Simulation summary

Calculations on the (110) surface plane of iron chromium selenide (FeCr₂Se₄) (No. 12) (thickness t = 17.0 Å) with DFT (r2SCAN) (remark: doubtful) yield a work function of 4.98 eV. With hybrid DFT (HSE06), we obtain for substitutional Zn on the Cu site in Cs₄Cu₂SbBi (No. 38) (1/8 substitution) a calculated widest gap near the Fermi level of 0.924 eV, a calculated gap between filled and empty levels of 0.162 eV, a net spin moment of the cell of 1 μB and a largest spin moment on one atom of 0.091 μB.